With HSE06 hybrid DFT, we obtain for the (001) surface of Li2Cu2TeO6 (space group C2/m) (ending in half a plane of Li over 2 O, pattern: 2 of 2 that end so, from the bulk band edges) an ionization potential of 5.6 eV.

With RPA+ on r2SCAN's orbitals, we obtain for interstitial gold (Au_i) diffusion in wurtzite ZnO (charge state +1) (remark: this method missed its lab check) a migration barrier (in all three dimensions) of 1.09 eV.

With r2SCAN meta-GGA, we obtain for the (011) surface of TiTa2C3 (space group Immm) (ending in half a plane of Ti over C) a tensile surface stress averaged over directions of -0.1 N/m.

With r2SCAN meta-GGA, we obtain for the (101) surface of beta-TiFeH (space group Pmma) (ending in half a plane of Ti2H over Fe) an outer atoms move out from slab middle (Ti) of -0.24 Å and an outer atoms move out from slab middle (H) of 0.08 Å.

Calculations on orthorhombic Cr3C2(130) (space group Cmcm) (Cr termination above C) with r2SCAN meta-GGA yield a moment within spheres of topmost atoms (Cr) of 2.17 μB.

With HSE06 hybrid DFT, we obtain for Ge on N's site in Ge3N4 (space group P31c) (site 6c at 0.0 0.68 0.04) (remark: further charges may be stable) a transition level above valence band (+3/+1) of 1.62 eV, a transition level below conduction band (+3/+1) of 2.17 eV, a transition level above valence band (+1/-1) of 2.01 eV and a transition level below conduction band (+1/-1) of 1.79 eV.

Calculations on orthorhombic Gd2ZrO5(100) (space group Cmcm) (Gd2ZrO5 termination above Gd2ZrO5, from the bulk band edges) with r2SCAN meta-GGA yield an ionization potential of 5.6 eV.

Calculations on a boron vacancy defect in monoclinic Ag2B2SeS3 (space group C2) with HSE06 hybrid DFT (remark: further charges may be stable) yield a transition level above valence band (+1/-1) of 0.65 eV, a transition level below conduction band (+1/-1) of 2.10 eV, a transition level above valence band (-1/-2) of 1.08 eV, a transition level below conduction band (-1/-2) of 1.66 eV, a transition level above valence band (-2/-3) of 1.21 eV and a transition level below conduction band (-2/-3) of 1.53 eV.

Calculations on interstitial H in Sr6ZrO8 (space group Fm-3m) with r2SCAN with HSE06 band edges yield a transition level above valence band (+1/-1) of 3.70 eV and a transition level below conduction band (+1/-1) of 1.60 eV.

With r2SCAN with HSE06 band edges, we obtain for a nitrogen-for-oxygen substitution in monoclinic Sr4AlNbO8 (space group P21/c) (site 4e at 0.05 0.71 0.87) (remark: further charges may be stable) a zero phonon line (electron capture at charge 0) of 2.82 eV, a relaxation energy (electron capture at charge 0) of 1.45 eV, a mean phonon energy (electron capture at charge 0) of 55 meV, a lower bound on the Huang Rhys factor (electron capture at charge 0) of 26.1, a classical barrier to nonradiative capture (electron capture at charge 0) of 0.33 eV and an emission peak if radiative (electron capture at charge 0) of 1.37 eV.

With r2SCAN with HSE06 band edges, we obtain for O vacancy in Bi7Nb3O18 (space group P1) (site 1a at 0.31 0.47 0.93) (remark: further charges may be stable) a transition level above valence band (+2/0) of 2.55 eV and a transition level below conduction band (+2/0) of 0.70 eV.

Calculations on a fluorine-for-oxygen substitution in orthorhombic Sr2GeO4 (space group Pna21) (site 4a at 0.14 0.33 0.61, in the growth that favours it most) with r2SCAN with HSE06 band edges yield a formation energy with Fermi level at valence band top (charge +1) of -2.18 eV, a formation energy with Fermi level at valence band top (charge 0) of 2.27 eV and a formation energy with Fermi level at valence band top (charge -1) of 5.48 eV.